## STe8 (space group C2)
r²SCAN+rVV10 results
shear modulus: 14 GPa
Young's modulus: 35 GPa

## strontium oxide (SrO2) (space group Pna2_1)
HSE06 results
calculated band gap: 5.43 eV

## aluminum titanium oxide (Al2Ti3O9) (space group C2/c)
r2SCAN results
calculated band gap: 2.59 eV

## Suzuki-type Br8Li6Mg
r²SCAN, at 300 K with vibrations results
volume at 300 K with vibrations by r2SCAN: 23.13 Å³ per atom